compound, space group, theory, largest sphere-integrated spin magnetic moment [μB]
TaTe2, Fmm2, r2SCAN+rVV10, 0.46